## SbO2 in P42/mnm
MACE-MPA-0 (machine-learned potential) results
energy relative to the C2/c structure: 156.0 meV/atom

## Ta5FeBi3 in P63/mcm
PBE results
largest spin moment on one atom: 0.000 μB

## Nb4AlC3 in P63/mmc
LDA results
density of states within about 0.4 eV of the Fermi level: 0.313 states/eV per atom

## SnSrHf2O6 in Pmm2
PBE results
elastic Debye temperature: 376.0 K